Computed values

a near-interface V_Si in the HfO2/SiO2/Si(110) gate stack (0.6 Å into the Si from interface 4, the lower (110) face of Si against SiO2, at a site bonded to 1 O + 3 Si) was studied in TASK (remark: one site in one model; the defect moves or rebonds away from this site; includes a wider rearrangement of the stack; not converged with the cell's size; the same calculation in HSE06 missed its lab check), where its U_eff = E(q+1) + E(q−1) − 2E(q) at q = +1 equals -0.21 eV, its U_eff = E(q+1) + E(q−1) − 2E(q) at q = 0 equals 1.38 eV and its U_eff = E(q+1) + E(q−1) − 2E(q) at q = -1 equals 0.03 eV.

CH3 adsorbed on Al-terminated γ-TiAl(110) precovered with 4.4 Al(CH3) per nm² (1.37 nm² cell) was studied in r2SCAN+rVV10//rev-vdW-DF2 (remark: the same calculation in rev-vdW-DF2 missed its lab check on clean surfaces; the slab's lower magnetic state isn't used), where its adsorption energy E_ads (negative = bound) equals -1.84 eV and its adsorption energy difference from the bare surface (positive if weaker) equals -0.15 eV.

Zr on Si's site next to a vacancy of O in α-quartz SiO2 (space group P3221) (net spin 1 μB at charge +1 and 0 μB at charge 0) was studied in HISS (remark: one charge is never the lowest (negative U); this method missed its lab check), where its (+/0) donor level above the valence band equals 3.39 eV and its (+/0) donor level below the conduction band equals 5.58 eV.

An O atom (bonded to 2 Si at 1.61 to 1.62 Å with an angle of 138°; 3.8 Å from the defect's centre; 0.3 Å into the Si from the interface) at C on Si's site with added H (charge 0; spin moment 1 μB; 3.7 Å into the Si from the interface) in a stack of SiO2/Si(001) was studied in PBEsol ΔSCF on HSE06 geometries (remark: atoms' shifts narrowly missed their lab check; one small model of the interface), where its O 1s ΔBE, initial-state part (with defect minus without, same atom) equals -0.06 eV and its final-state contribution to the O 1s core-level shift relative to the same atom without the defect equals 0.02 eV.

Within r2SCAN meta-GGA, Ca-site Y in alpha-CaF2 (μ_tot(q = +1) = 0 μB, μ_tot(q = 0) = 1 μB) (remark: one charge is never the lowest (negative U); from an extrapolated curve; such barriers missed their lab check, and real ones can be far lower) is found to have an E_b,n (classical, CC diagram, q = +1 before capture) of 0.19 eV and an electron capture barrier from Marcus theory (initial charge state +1) of 0.21 eV.

A suspended (110)-oriented film, 2.33 nm in thickness, of AlOs (space group #221) (11-atomic-layer film with current flowing along [1-10] at 300 K) was studied in PBEsol on rescaled r2SCAN geometries (remark: not checked against measurements), where its ballistic conductance per unit width at E − E_F = -0.2 eV equals 29.2 G₀/nm, its ballistic conductance per unit width at E − E_F = -0.1 eV equals 28.7 G₀/nm, its ballistic conductance per unit width at E − E_F = +0.1 eV equals 27.9 G₀/nm and its ballistic conductance per unit width at E − E_F = +0.2 eV equals 26.0 G₀/nm.

thermal ALD of TiSi2 on Si/Ti-terminated C54-TiSi2(131) (axes a < b < c) from Ti(N(CH3)2)2Cl2, then SiH2Cl2 (doses: 10 Pa for 2 s then 100 Pa for 10 s, with 5 s purges) was studied in a mean-field microkinetic model on optB88-vdW//rev-vdW-DF2 (worse than guessing on published processes) (remark: this model missed its lab check; growth from the precursor alone may be false; the model has no sink for the precursor's carbon, so any that stays limits growth; some by-products' volatility is assumed; saturation is unsure, as dense layers rebuild the surface; no growth of TiSi2, with solid C favoured; that may be false, as this functional puts deposition too far uphill; not yet steady), where its net areal density of Si atoms added per cycle at 400 °C equals 0.20 atoms/nm² and its net areal density of Ti atoms added per cycle at 400 °C equals 0.10 atoms/nm².

Within DD-r2SCAN, Hf-site Y adjacent to Hf-site Si in HfO2 (space group #29) (most stable geometry for each charge state) (remark: not checked against measurements) is found to have a min eig(P_ij), elastic dipole tensor, q = -1, E_F − E_VBM = 0 (positive for expansion) of 8.5 eV, a second-largest principal value of the elastic dipole tensor P_ij at q = -1 with the Fermi level at the valence band edge (positive sign for expansion) of 12.9 eV and a largest eigenvalue of the defect force-dipole tensor at charge -1, with the Fermi level at the valence band edge (positive when the defect expands the lattice) of 19.5 eV.

An O atom (neighbours Ga at 1.79 Å (which has 4 O), Ga at 1.96 Å (5 O), In at 2.33 Å (4 O); 3.23 Å from the defect) at an O vacancy with one H 2.5 Å away (charge -1; as H on metal; the missing O was bonded to 2 In, 1 Ga and 1 Zn; the metals nearest to the vacant site are In at 1.8 Å, In at 1.9 Å, Ga at 2.3 Å, Zn at 2.5 Å and Zn at 3.7 Å) in amorphous In-Ga-Zn-O (In:Ga:Zn = 1:3:2) was studied in HSE06 on r2SCAN geometries (remark: such values missed their lab check; a learned potential made the glass; metals trap two of the electrons, and in HSE06 such forms are almost never as stable as charge +1), where its ¹⁷O NMR quadrupolar coupling parameter C_Q equals 5.63 MHz and its quadrupolar asymmetry parameter η_Q equals 0.31.

The O atom (of those within 4 Å) whose 1s level changes most at an O vacancy (charge 0) in amorphous Ga-Zn-O with Ga:Zn = 5:1 was studied in r2SCAN with a full core hole (remark: such values missed their lab check; a learned potential made the glass; some sites include a lasting rearrangement of the glass), where its centre of gravity of the oxygen K-edge absorption spectrum over 528–548 eV, with 1 eV broadening and calibration to the measured peak of ZnO, averaged across the 3 sites with 2 Ga as bonded neighbours equals 538.46 eV, its centroid of the O K-edge X-ray absorption spectrum from 528 to 548 eV, broadened by 1 eV, aligned to the experimental peak of ZnO and averaged over the 14 O sites coordinated by 2 Ga and 1 Zn equals 538.72 eV, its centre of gravity of the oxygen K-edge absorption spectrum over 528–548 eV, with 1 eV broadening and calibration to the measured peak of ZnO, averaged across the 7 sites with 3 Ga as bonded neighbours equals 538.77 eV, its centroid of the O K-edge X-ray absorption spectrum from 528 to 548 eV, broadened by 1 eV, aligned to the experimental peak of ZnO and averaged over the 3 O sites coordinated by 3 Ga and 1 Zn equals 538.89 eV, its shift in the O K-edge absorption threshold from that of the same atom with no defect, average of 32 sites equals -0.39 eV and its shift of the O K-edge absorption threshold with respect to the same atom in the absence of the defect, minimum across 32 sites equals -1.50 eV.

Within r2SCAN+rVV10, the ligand transfer F* + AlCl(CH3)2 → Cl* + AlF(CH3)2, which hands Cl to the added Zn atom (originally bonded to 5 F) on ZnF2(110) carrying one additional ZnF2 formula unit (surface area of 1.65 nm² per cell) (remark: this method missed its lab check on barriers; a higher saddle may lie on the way; the product has a lower form) is found to have an overall energy barrier, desorption included (largest energy rise from any state to any later state) of 2.26 eV.

interstitial H near the interface of amorphous Al2O3 on ZnO(11-20) (2.3 Å into the ZnO from interface 1, bonded to 1 O at charge +1, bonded to 2 Zn at charge -1) was studied in HSE06 hybrid DFT (remark: one site in one model; this method missed its lab check), where its U_eff = E(q+1) + E(q−1) − 2E(q) at q = 0 equals -3.73 eV.

a single Pd adatom at a close-packed step of V(110) was studied in r2SCAN+rVV10 (remark: this method missed its lab check on barriers), where its upper-terrace diffusion barrier (hopping) equals 0.373 eV, its energy barrier for hops parallel to the step, at its lower edge equals 0.372 eV, its descent saddle-point energy for the hop mechanism, relative to the upper-edge adsorption site equals 1.381 eV, its E_ES (hopping), descent saddle relative to terrace saddle equals 1.199 eV, its interlayer diffusion barrier by the exchange (push-out) mechanism, from the upper step edge equals 0.241 eV and its saddle-point energy for step descent by exchange relative to the terrace-diffusion saddle point equals 0.059 eV.

Within r2SCAN + T-matrix and Boltzmann transport, C-site La in 4H-SiC (space group #186) (4H, h-site C, charge +2, 1 unpaired electron, La off-site, no free-carrier scattering, 1×10²⁰ cm⁻³, direction-averaged) (remark: this method missed its lab check on dopants that give free carriers; leaves out scattering by the defect's spin or reorientation) is found to have a lattice thermal conductivity at 300 K with defect scattering from the mass difference only of 148 W/(m·K).

Within HSE06 hybrid DFT, B migration by the interstitial mechanism in zinc-blende ZnS (space group F-43m) (path: the lowest for long-range travel, charge +3) (remark: a rival form or path lies close; not checked against measurements) is found to have a ΔV_m (> 0 if the migration barrier rises under compression) of -8.6 Å3, a rate of change of the diffusion barrier with equibiaxial tensile strain in the (001) plane, lowest value over orientations of 22 meV/%, a biaxial strain sensitivity of the activation energy for migration, (001) plane, tension positive, signed maximum over orientations of 38 meV/%, a smallest signed change in migration barrier per unit tensile strain over all orientations, uniaxial stress along [110] of -20 meV/% and a max. dE_m/dε over orientations (uniaxial stress ∥ [110], tensile ε > 0) of 43 meV/%.

the reaction Al(C2H5)Br2* → Al(C2H5)Br* + Br* on Al-terminated D023-ZrAl3(110) was studied in RPBE//rev-vdW-DF2 (remark: this method puts whole depositions too far uphill), where its energy change of the surface reaction, each species adsorbed on its own equals -0.22 eV.

Within r2SCAN meta-GGA, the H interstitial adjacent to substitutional S in diamond (C) (charge 0, Cs symmetry, atom: the defect's H, with 1 S as neighbours) is found to have a largest eigenvalue of the on-site force-constant matrix (all other atoms held fixed) of 35.8 eV/Å², an on-site force constant along the intermediate principal axis (all other atoms fixed) of 14.6 eV/Å², a smallest eigenvalue of the on-site force-constant matrix with all other atoms held fixed of 11.5 eV/Å² and a ΔZPE (H − D, harmonic approximation) of 123 meV.

A Ti atom (bonded to 5 N at 2.05 to 2.19 Å and 1 O at 2.17 Å; bonded to the added O; 4.2 Å into the electrode from the electrode's outer plane) at O on N's site (4.2 Å into the electrode from the electrode's outer plane) in a stack of amorphous SiO2 layer between (001)-oriented TiN electrodes with an additional 1.7 oxygen atoms per square nanometre was studied in LAK ΔSCF on r2SCAN geometries (remark: atoms' shifts narrowly missed their lab check; one small model of the interface), where its change in the same atom's Ti 2p binding energy on introducing the defect equals 0.02 eV.

The band of the Mo-Cl stretch of Cl bonded to Mo (one mode per cell) at the reacting site after the step MoO2Cl2 → MoO2Cl* + Cl* on bare (-111) surface of monoclinic ZrO2 (in-plane cell area of 1.3 nm²) was studied in rev-vdW-DF2 (remark: not checked against measurements; the product may have lower forms), where its infrared intensity per cell for polarization perpendicular to the surface equals 23 km/mol.

Within PBEsol ΔSCF on r2SCAN+rVV10 geometries, an O atom (in C4H10AlO; bonded to C and Al; accepting an H bond from O) of the adsorbed product of the step O-H* + AlMe2(OiPr) → O-AlMe(OiPr)* + CH4 on hydroxyl-covered anatase TiO2(001) with a terminal OH density of 4.7 × 10¹⁴ cm⁻² (0.78 nm⁻² coverage) (remark: not checked against measurements; the real surface's full reconstruction is left out; the product may have lower forms) is found to have an O 1s core-electron binding energy shift (ΔCEBE) from O bonded to both C and Al in an isolated (CH3)2AlOCH(CH3)2 molecule of 0.08 eV.

A Ga atom (bonded to 4 O; 3.67 Å from the defect) at an O vacancy (charge +2; the missing O was bonded to 2 Ga and 1 Zn; nearest metals Zn at 2.2 Å, Ga at 2.9 Å, Ga at 3.4 Å, Ga at 3.4 Å and Zn at 3.4 Å) in amorphous Ga-Zn oxide (Ga:Zn = 2:1) was studied in r2SCAN meta-GGA (remark: such values missed their lab check; a learned potential made the glass; includes a lasting rearrangement of the glass; the sign means little, as η is near 1), where its ⁷¹Ga QCC (C_Q) equals 16.1 MHz and its quadrupolar asymmetry parameter η_Q equals 0.90.

Within optB86b-vdW on r2SCAN geometries, vacancy-mediated migration of Zr in NbB2 (space group #191) (occupying the Nb lattice site, associated with a missing Nb atom) (remark: not checked against measurements; activation energies built on it missed their lab check) is found to have an activation energy for migration within the (001) plane of 6.07 eV, an upper bound on the migration barrier for three-dimensional diffusion of 9.38 eV and a maximum saddle-point energy of the dopant-moving jumps, with the lowest dopant–vacancy pair as zero of 6.07 eV.

Within LAK on r2SCAN geometries, c-Si (Fd-3m) at a substitutional V doping level of 3.9×10²⁰ cm⁻³ (atomic fraction 0.781%) (non-SOC calculation, ordered array of neutral impurities, host at its undoped r2SCAN lattice constants) (remark: not checked against measurements; its carriers are neither clearly free nor bound; the valence band edge is ill-defined) is found to have a mean energy of the minority-spin V d level in the valence band (above the valence band edge) of -0.14 eV, a bottom of the minority-spin V d level in the valence band (above the valence band edge) of -0.52 eV, a top of the minority-spin V d level in the valence band (above the valence band edge) of -0.07 eV, a filling of the minority-spin V d level in the valence band of 78 % and a share on V of the minority-spin V d level in the valence band of 27 %.

An O atom (bonded to 1 In, 1 Ga and 2 Zn; 2.54 Å from the defect) at an O vacancy with one H 3.9 Å away (charge +1; as H on metal; the missing O was bonded to 1 In and 3 Zn; the metals nearest to the vacant site are Zn at 2.0 Å, Zn at 2.1 Å, Zn at 2.4 Å, In at 2.5 Å and In at 3.0 Å) in amorphous In-Ga-Zn-O (In:Ga:Zn = 3:1:1) was studied in r2SCAN meta-GGA (remark: not checked against measurements; a learned potential made the glass; without the cell's charged background, about 0.2 eV higher per unit of positive charge; with the core hole its sign may differ), where its O 1s XPS binding energy shift (initial-state approximation) referenced to the mean of all O sites in the defect-free film equals 0.12 eV and its initial-state O 1s core-level binding energy shift relative to the same atom in the defect-free structure equals 0.34 eV.

Within rev-vdW-DF2, Al(dmap) adsorbed on Al-terminated Ni2Al3(10-11) (dmap: 1-dimethylamino-2-propoxide) (remark: this method missed its lab check) is found to have a formation energy relative to Al(s), CH4(g), H2O(g), NH3(g) and H2(g) of 2.18 eV.

the reaction Rh(cyclo[CCHCHCHCH])(CO)2* → Rh(CO)2* + cyclo[CCHCHCHCH]* on Rh(211) was studied in harmonic transition-state theory on rev-vdW-DF2 (remark: this method missed its lab check on barriers; an adsorbate's ring lies on the surface, and has nearly left its metal; the saddle has no imaginary mode on a rigid slab; the barrier may be too low, as DFT didn't follow the whole path), where its log10 of the forward rate constant in s⁻¹ at 200 °C equals 4.7, its log10 of the forward rate constant in s⁻¹ at 300 °C equals 6.1 and its log10 of the forward rate constant in s⁻¹ at 400 °C equals 7.1.

Within HSE06 hybrid DFT, Al-site Ga adjacent to Al-site Ga in α-Al2O3 (charge -1, spin 1/2, about C1 symmetry, nucleus: O with 3 Al at 1.81 to 1.92 Å and 1 Ga at 1.98 Å, 1.98 Å from the atom with the most spin) (remark: this charge is never the stable one) is found to have an isotropic hyperfine interaction with the oxygen-17 nucleus of -160 MHz, a uniaxial hyperfine constant b of the oxygen-17 nucleus (A∥ = a + 2b) of -15.1 MHz, an oxygen-17 quadrupole coupling constant (QCC) of 1.93 MHz, an electric field gradient asymmetry parameter of 0.66, a site spin magnetisation (Voronoi-cell integration) of 0.100 electrons and a s-projected spin magnetization within the atom's PAW sphere of 0.017 electrons.

SiH3/CoSi(100) (Co/Si termination, acac precoverage 2.6 × 10¹⁴ cm⁻²) (1.56 nm² cell, acac: acetylacetonate) was studied in rev-vdW-DF2 (remark: this method missed its lab check on clean surfaces), where its formation energy referenced to gas-phase SiH4 and H2 equals -0.35 eV.

the O_C–H complex near the interface between SiO2 and the polar faces of 4H-SiC (4.2 Å deep in 4H-SiC, interface 1, Si-face (0001) 4H-SiC/SiO2) was studied in HSE06 hybrid DFT (remark: one site in one model), where its total spin moment in charge state +2 equals 1 μ_B and its largest Hirshfeld atomic magnetic moment, on Si, in charge state +2 equals 0.42 μ_B.

A hydroxyl's O at interstitial H (charge +1) in amorphous In-Zn oxide (In:Zn = 1:3) was studied in r2SCAN ΔSCF (remark: a learned potential made the glass; without the cell's charged background, about 0.2 eV higher per unit of positive charge; some sites include a lasting rearrangement of the glass), where its avg. ΔBE(O 1s) (31 sites, vs. mean O BE of the defect-free film) equals 1.46 eV, its O 1s core-level binding energy shift relative to the O average in the defect-free film (minimum over 31 sites) equals 0.79 eV, its maximum ΔE_B(O 1s) over 31 sites, referenced to the mean for O in the defect-free film equals 2.58 eV, its ΔBE(O 1s) vs. the defect-free film's O mean, avg. of the 6 sites bonded to 2 In + 1 Zn equals 1.40 eV, its ΔBE(O 1s) vs. the defect-free film's O mean, avg. of the 4 sites bonded to 1 In + 1 Zn equals 0.90 eV and its ΔBE(O 1s) vs. the defect-free film's O mean, avg. of the 8 sites bonded to 1 In + 2 Zn equals 1.73 eV.

An O atom (bonded to 2 Si at 1.63 to 1.64 Å with an angle of 166°; 2.8 Å from the defect's centre; 2.8 Å into the amorphous SiO2 from the Si/SiO2 interface at the channel's upper face) at interstitial H (charge 0; spin moment 1 μB; 1.3 Å into the amorphous SiO2 from the Si/SiO2 interface at the channel's upper face) in a stack of ZrO2/SiO2 (IL)/Si(001) was studied in r2SCAN ΔSCF on HSE06 geometries (remark: atoms' shifts narrowly missed their lab check; one small model of the interface; the mean of any spin-split line), where its change in the same atom's O 1s binding energy on introducing the defect equals -0.04 eV.

A Zn atom (bonded to 4 O; 2.46 Å from the defect) at interstitial H (charge +1; as a hydroxyl; nearest metals Ga at 2.4 Å, Ga at 2.4 Å, Zn at 2.5 Å, Zn at 2.6 Å and Zn at 2.9 Å) in amorphous Ga-Zn-O with Ga:Zn = 1:1 was studied in r2SCAN meta-GGA (remark: such values missed their lab check; a learned potential made the glass), where its ⁶⁷Zn NQCC (C_Q) equals -24.6 MHz and its quadrupolar asymmetry parameter η_Q equals 0.46.